First-principles data

crystal & space group & functional & result \\
\hline
Cs2Rb2BeSb2 & R-3m & r²SCAN+rVV10 & electron eff. mass (ab plane) 0.30 mₑ; m$_e$* along c 0.32 mₑ \\
ZrO$_2$ (zirconium(IV) oxide) & P4/nbm & r²SCAN & electron eff. mass (ab plane) 1.6 mₑ; m$_e$* along c 1.1 mₑ \\
La$_3$AcO$_4$Cl$_4$ & Pmm2 & r²SCAN & electron m* (∥ a) 0.68 mₑ; electron effective mass m$_e$* along the b direction 0.68 mₑ; m$_e$* along c 1.2 mₑ \\
C20H22N8Pd & P-1 & r²SCAN+rVV10 & electron effective mass at 6° from the b axis 1.3 mₑ; effective mass m$_n$* for electrons 9° away from the a axis 8.9 mₑ \\
RbAgCoBr5 & C2/c & r²SCAN+U+rVV10 & m$_e$* along c 0.38 mₑ \\
LaSmNI$_2$Br & C2/m & r²SCAN+rVV10 & electron effective mass m$_e$* along the b direction 0.82 mₑ; effective mass m$_n$* for electrons 11° away from the a axis 1.2 mₑ; m$_e$* at 11° from the ab-plane normal 2.2 mₑ \\
BaIrO5 & P-1 & r²SCAN & effective mass m$_n$* for electrons 9° away from the a axis 1.8 mₑ; effective mass m$_n$* for electrons 25° away from the c axis 3.4 mₑ; electron effective mass at 20° from the normal to the ac plane 16 mₑ \\
AcAgF$_4$ & P4/mmm & r²SCAN & electron eff. mass (ab plane) 0.52 mₑ; m$_e$* along c 0.54 mₑ \\
Tl$_5$BrF$_4$ & C2/m & r²SCAN+rVV10 & electron effective mass m$_e$* along the b direction 0.27 mₑ; m$_e$* at 14° from [101] 0.29 mₑ; [10$\bar{1}$]-direction electron mass 0.46 mₑ \\
KBiMo2O8 & P-3m1 & r²SCAN & electron eff. mass (ab plane) 1.6 mₑ; m$_e$* along c 2.1 mₑ \\
K2Ac2US6 & #12 & r²SCAN+rVV10 & electron m* (∥ a) 5.8 mₑ; electron effective mass m$_e$* along the b direction 8.5 mₑ \\
Zn(C2NF3)2(AsF6)2 & P21/c & r²SCAN+rVV10 & m$_e$* along c 1.4 mₑ; electron effective mass m$_e$* along the b direction 1.5 mₑ \\
Li$_3$CeS$_3$ & R$\bar{3}$ & r²SCAN & electron eff. mass (ab plane) 33 mₑ \\
BaHo2PdO5 & P4/mbm & r²SCAN & electron eff. mass (ab plane) 6.2 mₑ; m$_e$* along c 1.6 mₑ \\
Cs$_2$ReO$_2$Cl$_4$ & I4/mmm & r²SCAN+rVV10 & electron eff. mass (ab plane) 9.7 mₑ \\
ZnNi$_2$O$_4$ & Cm & r²SCAN+U & m$_e$* at 2° from [101] 0.84 mₑ; m$_e$* at 22° from [10$\bar{1}$] 1.1 mₑ; electron effective mass m$_e$* along the b direction 1.1 mₑ \\
CsFe(SeO3)(SeO4) & R32 & r²SCAN+U & electron eff. mass (ab plane) 7.6 mₑ \\
(H$_3$O)Cl·5H$_2$O & Pbcm & r²SCAN+rVV10 & electron effective mass m$_e$* along the b direction 0.48 mₑ; electron m* (∥ a) 0.49 mₑ; m$_e$* along c 0.51 mₑ \\
ε-bismuth sesquioxide & Pccn & r²SCAN & electron effective mass m$_e$* along the b direction 0.42 mₑ; electron m* (∥ a) 0.66 mₑ; m$_e$* along c 0.89 mₑ \\
Rb$_2$LiAlF$_6$ & R$\bar{3}$m & r²SCAN & electron eff. mass (ab plane) 0.53 mₑ; m$_e$* along c 0.52 mₑ \\
Tl$_3$PmY$_2$S$_6$ & C2/m & r²SCAN+rVV10 & electron m* (∥ a) 0.83 mₑ; electron effective mass m$_e$* along the b direction 0.86 mₑ; electron effective mass perpendicular to the ab plane 1.9 mₑ \\
Lu2Hf2O7 & C2/m & r²SCAN & m$_e$* at 15° from the ab-plane normal 0.45 mₑ; electron effective mass m$_e$* along the b direction 0.49 mₑ; effective mass m$_n$* for electrons 15° away from the a axis 0.49 mₑ \\
Se$_3$S$_2$ & Cc & r²SCAN+rVV10 & conduction-band effective mass 8° off the bc-plane normal 0.50 mₑ; effective mass m$_n$* for electrons 8° away from the c axis 2.0 mₑ; electron effective mass m$_e$* along the b direction 4.5 mₑ \\
GdMgCuAs$_2$ & P3m1 & r²SCAN & electron eff. mass (ab plane) 0.59 mₑ; m$_e$* along c 0.69 mₑ \\